Simulation summary

tetragonal PbY<sub>2</sub> (P4/nmm), on the lattice of Y2Sb by DFT (LDA) => calculated electronic band gap 0.00 eV
orthorhombic BeSb<sub>2</sub>Si (Pmm2) by DFT (PBEsol) => calculated electronic band gap 0.00 eV
tetragonal ordered Mg<sub>0.25</sub>Cd<sub>0.5</sub>Hg<sub>0.25</sub>S (I-42m), +1.6% uniaxial strain along [100], other dimensions held by revTPSS => calculated electronic band gap 1.28 eV
monoclinic Ni<sub>2</sub>Te<sub>6</sub>V (C2/m), at 3 GPa by HSE06+D3(BJ) => calculated electronic band gap 0.00 eV